Calculated properties

We ran harmonic transition-state theory on r2SCAN+rVV10//rev-vdW-DF2 on the step 1,3-cyclohexadiene* → cyclo[CH<sub>2</sub>CHCHCHCHCH]* + H* on Ru(0001) bearing a precoverage of 2.0 CH<sub>2</sub>CHCHCH<sub>2</sub> per nm² (1.02 nm² cell, chd: 1,3-cyclohexadiene) (remark: the same calculation in rev-vdW-DF2 missed its lab check on clean surfaces' barriers; the barrier may be too high, as the path starts above the reactants' lowest state; any barrier to entering the layer is left out; may be too fast, as any rise to the separated fragments isn't counted) and found that its log10 of the reaction probability per collision from the gas (300 °C, if the layer doesn't block it) is 0.0.
We ran harmonic transition-state theory on RPBE//rev-vdW-DF2 on the reaction Mo(CH2CHCH2)Cp(CO)2* → Mo(cyclo[CCHCHCHCH])(CH2CHCH2)(CO)2* + H* on Mo(110) precovered with 9.1 NH per nm² (slab cell with a surface area of 1.75 nm²) (remark: the layer has a lower arrangement that the search missed; the barrier may be too high, as the path starts above the reactants' lowest state; the layer rearranges into a higher form than its reference, and a lower one may exist; may be too fast, as any rise to the separated fragments isn't counted) and found that its log10 of the reaction probability per collision from the gas (300 °C, if the layer doesn't block it) is -36.2.
We ran harmonic transition-state theory on r2SCAN+rVV10//rev-vdW-DF2 on the reaction N2H4* → NH2NH* + H* on Rh(211) precovered with 1.7 (Cp) per nm² (1.78 nm² cell) (remark: the same calculation in rev-vdW-DF2 missed its lab check on clean surfaces' barriers; the search may have missed a lower arrangement of the layer; any barrier to entering the layer is left out; the slab's lower magnetic state isn't used) and found that its log10 of the reaction probability per collision from the gas (300 °C, if the layer doesn't block it) is 0.0.